| Crystal | Space group | Case | Functional | Result |
|---|---|---|---|---|
| AuGeAs₂ | C2/m, No. 12 | at 20 GPa | r2SCAN+SOC | density of states within about 0.2 eV of the Fermi level 0.304 states/eV per atom |
| Pt₂LaSrSb₂ | P-3m1, No. 164 | - | GGA-PBEsol | density of states within about 0.2 eV of the Fermi level 0.492 states/eV per atom; shear modulus (Hill average) 27.81 GPa; Young's modulus (Hill average) 74.56 GPa; elastic constant C11 154.1 GPa; elastic constant C12 107.8 GPa; elastic constant C13 47.04 GPa |